Mg1 Se8 Zn7 [No. 216], rhenium-on-zinc substitution, an ordered alloy, on the 4b site with 4 Se neighbours at a mean 2.47 Å by DD-RSH-CAM => distance from the Re atom to its nearest neighbour, Se (charge 0) 2.58 Å, displacement of the Re atom from the lattice site (charge 0) 0.01 Å